orthorhombic Ca2Ni (Cmcm) by SevenNet-l3i5 (machine-learned potential) → E_f -0.1 eV per atom
hexagonal PdIn (P6/mmm), neutral Pd_i center, 36 atoms per supercell by PBEsol → density of states within about 0.4 eV of the Fermi energy 0.386 states/eV per atom
Au2SiTe4 (I-42m) by PBEsol → density of states within about 0.2 eV of the Fermi energy 0.607 states/eV per atom, shear modulus (VRH average) 9.81 GPa, VRH-averaged elastic modulus E 27.05 GPa, elastic tensor component C11 40.98 GPa, elastic tensor component C12 30.69 GPa, elastic tensor component C13 35.79 GPa
rhombohedral InAl3BAs5 (11-20) (R3m), t_film = 3.9 Å by HSE06 → electron affinity χ 3.6 eV
monoclinic MnGeSe4 (P2/m), ultrathin sheet, thickness of 2 layers by TASK → computed E_gap 0.0 eV
monoclinic Pt10NiPd (Cm) by MACE-MPA-0 (machine-learned potential) → volume per atom 15 Å³/atom
monoclinic BiIn3Te6 (P21/m), ultrathin sheet, 1 monolayer by rVV10 → density of states within about 0.2 eV of the Fermi energy 0.182 states/eV per atom
trigonal Ba2Ag (P31m), Zn_Ag center (site 1 of 2), 1-in-9 replacement by r²SCAN+SOC → density of states within about 0.4 eV of the Fermi energy 1.150 states/eV per atom
benitoite-type BaSi4O9 by BLYP (remark: doubtful: it includes the strain energy of another functional's geometry) → E_f -2.9 eV per atom
tetragonal Hf3Mn2Pd (110) (P4/mmm), t_film = 6.7 Å by PBEsol → surface energy 2.3 J/m2
Ti12Al2SnPb (P3m1) by PBEsol → volume per atom 17 Å³/atom
cubic CrSbSe (P213), neutral Sb_Se center, 24 atoms per supercell by HSE06 → computed widest gap in the density of states around E_F 0.388 eV, computed HOMO-LUMO gap 0.000 eV, total magnetic moment per cell 25 μB, max. atomic spin moment m_s 3.362 μB
monoclinic Sr4RhAg2 (110) (C2/m), t_film = 8.8 Å by SOGGA → density of states within about 0.2 eV of the Fermi energy 0.686 states/eV per atom
tetragonal FeCo3Al2 (P4/mmm), Ir_Co center (8-fold site), 1-in-12 replacement by PBEsol → total magnetic moment per cell 20.45 μB, max. atomic spin moment m_s 2.820 μB
cubic U4PdPt3Au16 (P-43m) by r²SCAN → density of states within about 0.4 eV of the Fermi energy 0.720 states/eV per atom, electron spin polarization in an energy window around E_F 39.45 %, max. atomic spin moment m_s 2.537 μB
orthorhombic Al2O3 (100) (Cmc21), t_film = 14.6 Å by PBEsol → electron affinity χ 6.6 eV; vs measured: Al2O3 (amorphous): electron affinity 3 eV